Calculations on bis(tert-butylimido)bis(dimethylamido)molybdenum adsorbed on a full inhibitor layer of aniline (bound by aniline → C6H6N* + ½ H2; 4.5 per nm²) on bare TiN(100) surface (supercell area of 1.78 nm²) with r2SCAN+rVV10 (remark: not checked against measurements; its electronic state is in doubt) yield a molecular adsorption energy (negative if bound) of -0.71 eV.

With rev-vdW-DF2//r2SCAN+rVV10, we obtain for MoCl5 adsorbed on a full inhibitor layer of dichlorodimethylsilane (bound by SiMe2Cl2 + H* → SiC2H6Cl* + HCl; 2.6 per nm²) on amorphous Si3N4 with 4.3 NH2 and 4.3 NH per 100 Å² of surface (supercell area of 1.16 nm²) (remark: not checked against measurements; its electronic state is in doubt; one patch of a glass that a learned potential made; the slab has a lower form) a molecular adsorption energy (negative if bound) of -0.56 eV.

With optB88-vdW//r2SCAN+rVV10, we obtain for HfCl4 adsorbed on hydroxylated (-111) surface of monoclinic HfO2 with terminal and bridging OH coverages of 2.3 and 2.3 nm⁻², respectively (supercell area of 1.31 nm²) (remark: not checked against measurements) a molecular adsorption energy (negative if bound) of -2.67 eV.

With optB88-vdW//r2SCAN+rVV10, we obtain for MoO2Cl2 adsorbed on a full inhibitor layer of (dimethylamino)trimethylsilane (bound by SiMe3(NMe2) → SiC5H14N* + ½ H2; 1.9 per nm²), less one molecule per cell, on clean Ru(0001) (supercell area of 1.57 nm²) (remark: not checked against measurements) a molecular adsorption energy (negative if bound) of -3.13 eV.

Calculations on trimethylindium adsorbed on amorphous SiO2 with 4.1 OH per nm² (1.45 nm² cell) with ωB97M-V//r2SCAN+rVV10 (remark: not checked against measurements; one patch of a glass that a learned potential made; the slab has a lower form) yield a molecular adsorption energy (negative if bound) of -0.85 eV.

With rev-vdW-DF2//r2SCAN+rVV10, we obtain for HfI4 adsorbed on a full inhibitor layer of butanethiol (bound by BuSH → C4H9* + S* + ½ H2; 2.7 per nm²) on clean W(110) (supercell area of 1.48 nm²) (remark: not checked against measurements) a molecular adsorption energy (negative if bound) of -0.63 eV.

Calculations on tricarbonyl(trimethylenemethane)ruthenium adsorbed on a full inhibitor layer of hexanethiol (bound by HexSH → C6H13S* + ½ H2; 6.1 per nm²), less one molecule per cell, on clean Cu(111) (supercell area of 1.48 nm²) with rev-vdW-DF2//r2SCAN+rVV10 (remark: not checked against measurements) yield a molecular adsorption energy (negative if bound) of -0.49 eV.

Calculations on tetrakis(dimethylamido)hafnium adsorbed on amorphous-like RuO2 layer on Ru(0001) with 3.8 surface OH per nm² (modelling Ru's native oxide) (supercell area of 1.57 nm²) with r2SCAN+rVV10 (remark: not checked against measurements; a structure isn't fully relaxed; includes a change of the surface's moments; includes a rearrangement of the surface; one patch of a glass that a learned potential made) yield a molecular adsorption energy (negative if bound) of -3.82 eV.

With ωB97M-V//r2SCAN+rVV10, we obtain for tetrakis(dimethylamido)zirconium adsorbed on hydroxylated m-ZrO2(-111), bridging OH coverage 4.5 nm⁻² (supercell area of 1.33 nm²) (remark: not checked against measurements; includes a rearrangement of the surface) a molecular adsorption energy (negative if bound) of -3.32 eV.

Calculations on tricarbonyl(cycloheptatriene)molybdenum adsorbed on a full inhibitor layer of butanal (bound by butanal → C4H7O* + ½ H2; 5.9 per nm²) on clean Mo(110) (supercell area of 1.54 nm²) with rev-vdW-DF2//r2SCAN+rVV10 (remark: not checked against measurements) yield a molecular adsorption energy (negative if bound) of -0.46 eV.

With r2SCAN+rVV10, we obtain for tricarbonyl(trimethylenemethane)ruthenium adsorbed on a full inhibitor layer of 3-hexyne (bound by hexyne + H* → C6H11*; 2.8 per nm²), less one molecule per cell, on Cu2O(100) slab with 5.6 bridge-bonded OH per nm² (native Cu oxide model) (supercell area of 1.43 nm²) (remark: not checked against measurements) a molecular adsorption energy (negative if bound) of -0.83 eV.

With r2SCAN+rVV10, we obtain for H2 adsorbed on amorphous Al2O3 with an OH density of 7.2 per nm², holding the product of O-H* + WCl5 → O-WCl4* + HCl (supercell area of 1.11 nm²) (remark: not checked against measurements; one patch of a glass that a learned potential made; the precursor's own reaction is doubtful; the slab has a lower form) a molecular adsorption energy (negative if bound) of -0.02 eV.

Calculations on tetrakis(dimethylamido)hafnium adsorbed on a full inhibitor layer of (dimethylamino)trimethylsilane (bound by SiMe3(NMe2) + H* → SiC3H9* + C2H7N; 3.9 per nm²) on a-Ta2O5 with a surface OH coverage of 4.7 per nm² (supercell area of 1.27 nm²) with rev-vdW-DF2//r2SCAN+rVV10 (remark: not checked against measurements; one patch of a glass that a learned potential made; the slab has a lower form) yield a molecular adsorption energy (negative if bound) of -0.62 eV.